tetragonal Co1 Ni1 Si4 [I4₁/amd], (110)-oriented surface, film thickness 7.6 Å by PBEsol → calculated band gap 0.00 eV
alpha-Ga₂O₃ [R-3c], (0001)-oriented surface, film thickness 9.0 Å by HSE06@PBE → calculated band gap 4.54 eV; vs experiment: bulk Ga2O3 (α, corundum, R-3c): band gap 5.1 eV
zinc blende CdS [F-43m], (110)-oriented surface, film thickness 6.2 Å by PBE → calculated band gap 1.78 eV; vs experiment: bulk CdS (sphalerite, F-43m): band gap 2.4 eV
Ga4Te3Se [P3m1] by HSE06+D3(BJ)-ATM → calculated band gap 0.89 eV
orthorhombic O4 Si1 Ti1 [Cmmm] by HSE06 → calculated band gap 2.61 eV
t-Te, (0001)-oriented surface, film thickness 11.9 Å by r²SCAN → calculated band gap 0.00 eV; vs experiment: bulk Te (hexagonal, P3121): band gap 0.33 eV
cubic Ag1 Cl6 Cs1 K1 Sb1 [F-43m] by r²SCAN → calculated band gap 1.61 eV
monoclinic Bi3 Sb1 Se2 Te4 [Cm], ultrathin sheet, N = 2 layers by PBEsol+D3(BJ) → calculated band gap 0.33 eV